Calculated properties

compound	system	functional	remark	segregation energy relative to a substitutional site in bulk W (negative = favorable segregation) [eV]
Mo at the Σ3 (111)[1-10] symmetric tilt grain boundary in bcc W	substituting for W 2.9 Å from the boundary plane, one solute atom per 0.70 nm²	DFT (r2SCAN)	this method missed its lab check	0.01